First-principles data

monoclinic hafnium(IV) oxide [P21/c], defect pair of a S atom occupying an O lattice site and a F interstitial, -1 charge state, on the oxygen site with 3 hafnium neighbors between 2.04 and 2.14 Å
functional: r2SCAN
Bader charge on a single O atom at 3.8 Å from the defect centre, the higher of 2 distinct values there: -1.29 e

gaseous SbH2(SiH3), name: dihydrido(silyl)antimony
functional: ωB97M-V//ωB97X-D3(BJ)
remark: the ion is at best metastable
weight of Sb-centered 5p orbitals in the relaxed anion's excess-electron orbital: 44 %
weight of Si-centered 3p orbitals in the relaxed anion's excess-electron orbital: 31 %
weight of Si-centered 3s orbitals in the relaxed anion's excess-electron orbital: 13 %
weight of H-centered 1s orbitals in the relaxed anion's excess-electron orbital: 7 %
root-mean-square radius of the excess electron's orbital at the optimized anion geometry: 2.7 angstrom

bare NiSi(010), in the setting Pnma, whose b is the shortest axis, C atom (bonded to O and Co, and to Ni of the surface) of intact adsorbed Co(CO)3(NO), coverage 0.89 per nm²
functional: RPBE ΔSCF on r2SCAN+rVV10 geometries
remark: not checked against measurements; the thin slab distorts; the surface is metastable, as it has a lower form; partly dissociated, with a bond stretched by over 18%; a bond of the surface opens
carbon 1s binding energy plus the work function of the adsorbate-free surface, relative to the 1s binding energy of carbon bonded to oxygen and cobalt in Co(CO)3(NO) vapor: -3.17 eV

In2O3 in the amorphous phase, O atom (bonded to 4 In at 2.13 to 2.29 Å), sample 4, generated by quenching, no defect introduced
functional: r2SCAN
remark: such values missed their lab check; a learned potential made the glass
¹⁷O QCC (C_Q): -2.17 MHz
EFG asymmetry parameter η: 0.83

gas-phase dissociative ionization e⁻ + HfCp(NH2) → Hf(NH2) + Cp⁺ + 2 e⁻
functional: CCSD(T)//ωB97X-D3(BJ)
remark: not checked against measurements
0 K thermochemical threshold energy: 12.69 eV

Si3H8(ads) → SiH3SiH2(ads) + SiH3(ads) on Mo5Si3(110) with Si termination
functional: RPBE//rev-vdW-DF2
remark: it probably has a faster way to split; only an estimate, as no saddle converged; a reactant or product has no intact minimum
transition-state level on the energy profile, with the gas-phase reactant as zero: 0.53 eV

bare Ru(0001) surface, O atom (in CO; bonded to C) of reacted CoCp(CO)2 (split into C6H5CoO (on Ru) and CO (on Ru)), at a coverage of 0.99/nm²
functional: r2SCAN+rVV10
remark: other products may be lower
O–C bond length: 1.16 angstrom
vertical offset Δz from the highest non-H atom of the pre-adsorption surface: 3.1 angstrom

a-InGaZnO4 at a low density of 4.75 g/cm³, O atom (bonded to 2 In, 1 Ga and 1 Zn; 2.71 Å from the defect) at an O vacancy holding one H (charge -1; as H on metal; the missing O was bonded to 2 In, 1 Ga and 1 Zn; nearest metals Ga at 1.7 Å, Zn at 2.6 Å, In at 2.6 Å, In at 3.0 Å and Zn at 3.4 Å)
functional: r2SCAN
remark: such values missed their lab check; a learned potential made the glass; it may ionize in a larger cell; metals trap two of the electrons, and in HSE06 such forms are almost never as stable as charge +1; includes a lasting rearrangement of the glass; the sign means little, as η is near 1
¹⁷O QCC (C_Q): -2.60 MHz
EFG asymmetry parameter η: 0.92

pristine p(2×2)-reconstructed Si(100) with buckled dimers, Ga atom (bonded to 3 C, and to Si of the surface) of intact adsorbed GaMe3, at a coverage of 0.85/nm²
functional: r2SCAN ΔSCF on r2SCAN+rVV10 geometries
remark: not checked against measurements; at best metastable, as a reacted form is lower
XPS shift ΔEB of Ga 2p3/2 relative to Ga with 3 C neighbours in trimethylgallium vapour: -3.02 eV
initial-state part of the Ga 2p3/2 shift (relative to Ga bonded to 3 C in gaseous GaMe3): -0.72 eV
final-state (screening) part of the Ga 2p3/2 shift (relative to Ga bonded to 3 C in gaseous GaMe3): -2.30 eV

Ti interstitial in a-Ta50N32O18, atom relaxed after insertion at the largest voids, unweighted mean over sites
functional: RPBE on r2SCAN geometries
remark: the same calculation in r2SCAN missed its lab check; a learned potential made the glass; single hops understate the barrier to diffusion
single-hop diffusion barrier, easiest hop: 1.15 eV
transition-state solution energy for the easiest hop, relative to bulk titanium: 0.37 eV

P42/nmc tetragonal ZrO2, La on 12.5% of cation sites, compensating O vacancies on 3.12% of O sites, lattice-matched to the polar phase's (111) plane under 0% biaxial strain, own minimum-energy orientation, cation disorder from a single Zr28La4O62 SQS
functional: r2SCAN+rVV10
remark: not checked against measurements; the tetragonal cell is distorted, and is tetragonal only on average
shortest cell edge in the pseudocubic setting: 5.164 angstrom
intermediate pseudocubic lattice parameter: 5.165 angstrom
length of the longest pseudocubic cell edge: 5.230 angstrom

bare Ir(111) surface, C atom (bonded to 3 H and C) of intact adsorbed acetic acid, at a coverage of 0.98/nm²
functional: RPBE ΔSCF on r2SCAN+rVV10 geometries
remark: the hole is probably overscreened in this small cell; a charge-transfer final state, so the main line may lie higher
C 1s core-electron binding energy (CEBE) from EF on a scale anchored to one measured line: 285.76 eV